Simulation summary

At the MACE-MPA-0 (machine-learned potential) level, Fe (space group I4/mmm, no. 139) (+2.4% biaxial strain in the (001) plane, other dimensions held) (remark: doubtful) shows an energy relative to the unstrained cell of 2.606 meV/atom and a mean in-plane stress, positive in tension of 1.099 GPa.
At the PBE level, HfTiO₄ (space group C2/m, no. 12) (+6.75% shear strain between [010] and [001]) shows an energy relative to the unstrained cell of 8.497 meV/atom and a shear stress of 3.117 GPa.
According to PET-OMAD-S (machine-learned potential), Cd4Se3S (space group Pm-3m) (+2% biaxial strain in the (001) plane, other dimensions held) has an energy relative to the unstrained cell of 8.685 meV/atom and a mean in-plane stress, positive in tension of 2.943 GPa.
According to rev-vdW-DF2, SnBi₄Te₇ (space group P3̄m1, no. 164) (-0.75% biaxial strain in the (0001) plane) has an energy relative to the unstrained cell of 0.748 meV/atom and a mean in-plane stress, positive in tension of -0.470 GPa.
According to PET-OMat-S (machine-learned potential), Mg₂CrMoO₈ (space group Amm2, no. 38) (-2.25% uniaxial strain along [100]) has an energy relative to the unstrained cell of 1.616 meV/atom and a uniaxial stress, positive in tension of -1.711 GPa.
According to PET-OMat-S (machine-learned potential), WMoIrCoCu₄ (space group Amm2, no. 38) (+1% biaxial strain in the (001) plane, other dimensions held) has an energy relative to the unstrained cell of 3.572 meV/atom and a mean in-plane stress, positive in tension of 4.135 GPa.
At the PET-OMat-S (machine-learned potential) level, InGa2N3 (space group P3m1) (+6.75% shear strain between [11-20] and [0001]) shows an energy relative to the unstrained cell of 12.43 meV/atom and a shear stress of 4.474 GPa.
According to PET-MAD-S 1.6+D3(BJ) (machine-learned potential), MgZn₃O₄ (space group P4̄3m, no. 215) (-3% uniaxial strain along [001]) has an energy relative to the unstrained cell of 1.498 meV/atom and a uniaxial stress, positive in tension of -1.279 GPa.
According to PET-OMAD-S (machine-learned potential), KLiTe (space group P4/nmm) (+3% biaxial strain in the (001) plane, other dimensions held) has an energy relative to the unstrained cell of 7.040 meV/atom and a mean in-plane stress, positive in tension of 1.212 GPa.
According to PET-OMat-S (machine-learned potential), 3C-SiC (space group F4̄3m, no. 216) (+1.2% uniaxial strain along [001]) has an energy relative to the unstrained cell of 1.533 meV/atom and a uniaxial stress, positive in tension of 3.941 GPa.
At the MACE-MPA-0 (machine-learned potential) level, TlGaPAs (space group Pmm2, no. 25) (+0.75% biaxial strain in the (001) plane) shows an energy relative to the unstrained cell of 0.513 meV/atom and a mean in-plane stress, positive in tension of 0.421 GPa.
At the rigid-ion Morse (force field) level, rutile SnO2 (space group P42/mnm) (+2% biaxial strain in the (001) plane, other dimensions held) shows an energy relative to the unstrained cell of 13.75 meV/atom and a mean in-plane stress, positive in tension of 8.749 GPa.